DFT results

1. CaWO4(101) [I41/a] deposited on BN(0001) [P63/mmc]: r2SCAN+rVV10 work of separation 0.366 J/m², shortest distance across 2.67 Å, interface dipole 0.228 eV
2. LaAsTe(001) [Pnma] deposited on BeO(10-10) [P63mc]: r2SCAN+rVV10 work of separation 0.834 J/m², shortest distance across 2.63 Å, interface dipole 0.322 eV
3. CuZn(110) deposited on SrHfO3(001) (orthorhombic perovskite structure): r2SCAN+rVV10 (remark: this method failed a lab check: a work of adhesion's change between two substrates) work of separation 1.12 J/m², work of adhesion (at most twice the metal's surface energy) 1.12 J/m², contact angle 108 degrees
4. Cr(110) deposited on Sn-terminated Zr2SnC(0001) (211 MAX structure): r2SCAN+rVV10 work of separation 3.12 J/m², work of adhesion (at most twice the metal's surface energy) 3.12 J/m², contact angle 90.2 degrees, spacing 2.40 Å
5. Er(0001) [P63/mmc] deposited on PtCoO2(01-12) [R-3m]: r2SCAN+rVV10 work of separation 4.62 J/m², shortest distance across 2.04 Å, contact potential -1.55 eV
6. Pd7Se2(100) [P21/c] deposited on PtCoO2(0001) [R-3m]: r2SCAN+rVV10 work of separation 3.89 J/m², shortest distance across 2.36 Å, contact potential -0.104 eV
7. AlInP2(112) [P-4m2] [zincblende (110)] deposited on NaMgF3(010) [Pnma]: r2SCAN+rVV10 work of separation 0.572 J/m², shortest distance across 1.73 Å, interface dipole 1.40 eV
8. CsAgO(101) [I4/m] deposited on CsHgF3(110) [Pm-3m]: r2SCAN+rVV10 work of separation 0.473 J/m², shortest distance across 2.05 Å, interface dipole -2.71 eV
9. Fe(100) [Im-3m] deposited on RbMnF3(100) [Pm-3m]: r2SCAN+rVV10 (remark: this method failed a lab check: work of separation) work of separation 1.49 J/m²
10. GaSb(100) [F-43m] deposited on SrS2(001) [I4/mcm]: r2SCAN+rVV10 work of separation 1.72 J/m², shortest distance across 2.33 Å, interface dipole -0.865 eV
11. CaIr2P2(10-10) [P3221] deposited on TiP2S6(110) [Fdd2]: r2SCAN+rVV10 work of separation 1.01 J/m², shortest distance across 2.23 Å, interface dipole -2.79 eV
12. Ag(111) [Fm-3m] deposited on ZnSnSb2(110) [I-42d], lattice match 3: r2SCAN+rVV10 (remark: this method failed a lab check: work of separation) work of separation 1.24 J/m²
13. Au(110) [Fm-3m] deposited on Rb2O(111) [Fm-3m]: r2SCAN+rVV10 (remark: this method failed a lab check: work of separation) work of separation 0.753 J/m²
14. Co(0001) deposited on HfO2(001) (tetragonal zirconia structure): r2SCAN+rVV10 (remark: this method failed a lab check: a work of adhesion's change between two substrates) work of separation 1.32 J/m², work of adhesion (at most twice the metal's surface energy) 1.32 J/m², contact angle 119 degrees
15. LaInO3(110) [Pnma] deposited on Ta2O5(100) [C2/c]: r2SCAN+rVV10 work of separation 1.74 J/m², shortest distance across 2.10 Å, interface dipole -1.93 eV
16. La2O3(0001) [P-3m1] deposited on Pr2O2S(0001) [P-3m1]: r2SCAN+rVV10 work of separation 2.20 J/m², shortest distance across 2.41 Å, interface dipole -0.353 eV